First-principles data

| formula | symmetry | case | functional | remark | surface energy σ [J m⁻²] | measured |
|---|---|---|---|---|---|---|
| (010)-oriented CoNi<sub>3</sub>Si<sub>2</sub> surface | P2<sub>1</sub>/m | 7.3 Å thick film | GGA-PBEsol | - | 2.48 | - |
| (11-20)-oriented ordered PbTe<sub>0.5</sub>S<sub>0.5</sub> surface | R-3m | 4.4 Å thick film | PET-OMAD-S (machine-learned potential) | - | 0.25 | - |
| In3As2Sb | I-4m2 | (100) surface, 4.4 Å film | r²SCAN | - | 0.43 | - |
| (11-20)-oriented AlCSiTa surface | R3m | 7.6 Å thick film | PET-OMat-S (machine-learned potential) | - | 1.69 | - |
| (11-20)-oriented BaCa<sub>2</sub>Sb<sub>2</sub> surface | P-3m1 | 7.6 Å thick film | DFT-LDA | - | 0.71 | - |
| (10-10)-oriented vanadium aluminium carbide MAX phase surface | P6<sub>3</sub>/mmc | 12.6 Å thick film | DFT-LDA | doubtful: it includes the strain energy of another functional's geometry | 3.53 | - |
| (11-20)-oriented BInP<sub>2</sub> surface | R3m | 5.5 Å thick film | GGA-PBE | - | 0.08 | - |
| (11-20)-oriented CoCu surface | P-6m2 | 4.9 Å thick film | PW91 | - | 2.31 | - |
| (110)-oriented B2 RuTi surface | - | 8.6 Å thick film | PET-MAD-S 1.6 (machine-learned potential) | - | 2.80 | - |
| (100)-oriented Ag<sub>2</sub>CuSn surface | Pmmn | 9.4 Å thick film | GGA-PBEsol | doubtful: it includes the strain energy of another functional's geometry | 0.87 | - |
| In | Fm-3m | (001) surface, 16.8 Å film | PET-OMat-S (machine-learned potential) | - | 0.30 | In (phase not stated): mean surface energy 0.674 J/m² (high temperature, printed temperature unit doubtful) |
| TaAs (tantalum monoarsenide) | I4<sub>1</sub>md | (100) face, 5.2 Å thick film | PET-OMAD-S (machine-learned potential) | - | 2.46 | - |
| (11-20)-oriented MoN<sub>2</sub>Ti surface | P-6m2 | 5.7 Å thick film | GGA-PBE | - | 2.59 | - |
| (001)-oriented Hf<sub>2</sub>MgO<sub>5</sub> surface | Cmcm | 15.5 Å thick film | r²SCAN | - | 1.93 | - |
| CaF2 | Pnma | (010) surface, 8.9 Å film | GGA-PBEsol | - | 0.65 | CaF2 (Fm-3m): surface energy 0.45 J/m² (298 K) |
| (11-20)-oriented CGeSi surface | P3m1 | 5.0 Å thick film | GGA-PBEsol | - | 1.31 | - |
| (11-20)-oriented AsIn<sub>3</sub>P<sub>2</sub> surface | P3m1 | 8.5 Å thick film | PET-MAD-S 1.6 (machine-learned potential) | - | 0.65 | - |
| (010)-oriented AlAs<sub>2</sub>Ga<sub>4</sub>InP<sub>4</sub> surface | Cm | 5.9 Å thick film | PET-MAD-S 1.6 (machine-learned potential) | - | 0.88 | - |
| (010)-oriented ordered PtGe<sub>0.5</sub>Si<sub>0.5</sub> surface | Pmc2<sub>1</sub> | 12.0 Å thick film | PET-MAD-S 1.6 (machine-learned potential) | - | 1.77 | - |
| (100)-oriented CoGeNiSi surface | P2<sub>1</sub> | 4.5 Å thick film | GGA-PBEsol | - | 1.60 | - |
| (110)-oriented B<sub>2</sub>FeNi surface | Amm2 | 6.2 Å thick film | CHGNet 0.3.0 (machine-learned potential) | - | 1.13 | - |
| Ge5SSe2Te2 | Cm | (010) surface, 6.0 Å film | MACE-MPA-0 (machine-learned potential) | doubtful: the cell's symmetry or starting geometry may have kept it from a lower structure | 0.28 | - |
| (11-20)-oriented AsGaInN surface | P3m1 | 3.7 Å thick film | PET-OMat-S (machine-learned potential) | - | 0.37 | - |
| CdZnF4 | Cmmm | (010) surface, 14.0 Å film | PET-OMAD-S+D3(BJ) (machine-learned potential) | - | 0.58 | - |